Computed values

| formula | system | functional | remark | isotropic ¹³C hyperfine coupling constant [MHz] | anisotropic ¹³C HFC A_aniso (A∥ = A_iso + 2A_aniso) [MHz] | integrated spin magnetization in the atom's Voronoi volume [electrons] | s-orbital spin population in the atom's PAW sphere [electrons] | Np↑ − Np↓ in the atom's PAW sphere [electrons] |
|---|---|---|---|---|---|---|---|---|
| 4H-SiC | oxygen–nitrogen defect pair (O_i–N_i), 4H polytype, charge 0, spin 1/2, about Cs symmetry, nucleus: C with 4 Si at 1.84 to 1.91 Å, 2.67 Å from the atom with the most spin, mean of 2 alike | HSE06 | this charge is never the stable one | 13.0 | 2.25 | 0.019 | 0.002 | 0.011 |